According to rev-vdW-DF2, CH₂CCHC(CH₂)OH on (010)-oriented ScSi with a mixed Sc/Si terminating layer (crystal axes chosen so that c < a < b) has a shortest C-Sc distance (adsorbate C, surface Sc) of 2.33 Å, a shortest O-Sc distance (adsorbate O, surface Sc) of 2.37 Å, a d_max(C-C) within the adsorbate of 1.46 Å and a C-O bond length of the adsorbed species of 1.42 Å.
According to rev-vdW-DF2, Sc(Me-amd)Cp2 adsorbed on Al/Sc-terminated Al3Sc(111) (Me-amd: N,N'-dimethylacetamidinate) has a shortest C-Sc distance (adsorbate C, surface Sc) of 2.54 Å, a longest Sc-N bond length in the adsorbate of 2.16 Å, a longest C-N bond length in the adsorbate of 1.45 Å, a longest Sc-C bond length in the adsorbate of 2.59 Å and a d_max(C-C) within the adsorbate of 1.50 Å.